* clean (10-10) facet of Ru, bis(ethylcyclopentadienyl)ruthenium adsorbed on a full inhibitor layer of (dimethylamino)trimethylsilane (bound by SiMe3(NMe2) → SiC5H14N* + ½ H2; 2.2 per nm²), 0.92 nm² cell: r2SCAN+rVV10 (remark: not checked against measurements; its electronic state is in doubt; r2SCAN+rVV10's magnetism here may be an artefact) molecular ΔE<sub>ads</sub> (negative for binding) -1.10 eV
* amorphous MoO<sub>3</sub> surface bearing 4.1 OH groups per square nanometer, a model of the native oxide on Mo metal, reaction [C5H4N]H* + Ru(EtCp)2 → [C5H4N]Ru(EtCp)* + EtCpH (Ru(EtCp)2 = bis(ethylcyclopentadienyl)ruthenium) at a full inhibitor layer of pyridine (bound by pyridine → C5H4N* + H*; 2.0 per nm²), 1.46 nm² cell, gas at 10 Pa: transition-state theory on rev-vdW-DF2//r2SCAN+rVV10 (remark: not checked against measurements; a structure isn't fully relaxed; from a constrained structure, not a true saddle; its electronic state is in doubt; one patch of a glass that a learned potential made; with estimated vibrations) lg(k/s⁻¹) for the reaction starting from the adsorbed state, 250 °C -15.4
* bare TiN(100) slab, reaction [C4H9S]* + Si2Cl6 → Cl* + [C4H9S]Si(SiCl3)Cl2 at a full inhibitor layer of butanethiol (bound by BuSH → C4H9S* + ½ H2; 5.6 per nm²), less one molecule per cell,, 1.78 nm² cell, gas at 10 Pa: transition-state theory on r2SCAN+rVV10 (remark: not checked against measurements; other bonds change too; the reference layer relaxed to a lower form; with estimated vibrations) log10 of the net rate per site in s⁻¹ at 250 °C, ignoring competing reactions -18.7, log10 of the net rate per site in s⁻¹ at 400 °C, ignoring competing reactions -14.8, log10 of the net rate per site in s⁻¹ at 550 °C, ignoring competing reactions -12.3
* methylated a-SiO<sub>2</sub> (SiOCH model) with 2.8 Si-CH<sub>3</sub> and 1.4 OH per nm², (1,3-cyclohexadiene)(methylcyclopentadienyl)iridium adsorbed on a full inhibitor layer of (dimethylamino)trimethylsilane (bound by SiMe3(NMe2) + H* → SiC3H9* + C2H7N; 0.7 per nm²), 1.45 nm² cell, gas at 10 Pa: transition-state theory on rev-vdW-DF2//r2SCAN+rVV10 (remark: not checked against measurements; one patch of a glass that a learned potential made; the slab may have a lower form; with estimated vibrations) lg θ<sub>eq</sub> for molecular adsorption at 250 °C, with no reactions considered -9.3
* amorphous HfO<sub>2</sub> film surface with an areal OH density of 6.7/nm², reaction [CH3S]* + HfCl4 → Cl* + [CH3S]HfCl3 at a full inhibitor layer of methanethiol (bound by MeSH + OH* → CH3S* + H2O; 3.3 per nm²), less one molecule per cell,, 1.19 nm² cell: ωB97M-V//r2SCAN+rVV10 (remark: not checked against measurements; one patch of a glass that a learned potential made) overall reaction energy, separated reactants to separated products 0.03 eV
* bare Cu(111), reaction SiC4H11* → C4H9* + SiH* + H* at a full inhibitor layer of butylsilane (bound by SiH3(nBu) → SiC4H11* + ½ H2; 6.1 per nm²), 1.48 nm² cell: r2SCAN+rVV10 (remark: this method missed its lab check on layers' densities and losses; a higher saddle may lie on the way; a surface atom is also pulled from its site) energy barrier 2.23 eV
* a-Si<sub>3</sub>N<sub>4</sub> surface bearing 4.3 NH<sub>2</sub> groups and 4.3 NH groups per nm², bis(ethylcyclopentadienyl)ruthenium adsorbed on a full inhibitor layer of (3-aminopropyl)triethoxysilane (bound by APTES → SiC9H22NO3* + H*; 1.7 per nm²), 1.16 nm² cell, gas at 10 Pa: transition-state theory on r2SCAN+rVV10 (remark: not checked against measurements; one patch of a glass that a learned potential made; the reference layer relaxed to a lower form; the slab has a lower form; with estimated vibrations) lg θ<sub>eq</sub> for molecular adsorption at 250 °C, with no reactions considered -6.4
* clean (110) facet of W, tetrakis(dimethylamido)hafnium adsorbed on a full inhibitor layer of (dimethylamino)dimethyl(octyl)silane (bound by SiMe2(nOct)(NMe2) → SiC11H26N* + CH3*; 1.3 per nm²), 1.48 nm² cell, gas at 10 Pa: transition-state theory on optB88-vdW//r2SCAN+rVV10 (remark: not checked against measurements; its electronic state is in doubt; with estimated vibrations) lg θ<sub>eq</sub> for molecular adsorption at 250 °C, with no reactions considered -5.7
* clean (110) facet of Mo, reaction [C7H5O2]* + MoCl5 → Cl* + [C7H5O2]MoCl4* at a full inhibitor layer of benzoic acid (bound by PhCOOH → C7H5O2* + ½ H2; 2.0 per nm²), 1.54 nm² cell, gas at 10 Pa: transition-state theory on optB88-vdW//r2SCAN+rVV10 (remark: not checked against measurements; a higher saddle may lie on the way; no saddle was found; the products lie above the transition state; with estimated vibrations) log₁₀ of the forward reaction rate per surface site (s⁻¹) at 400 °C, back reaction ignored 4.1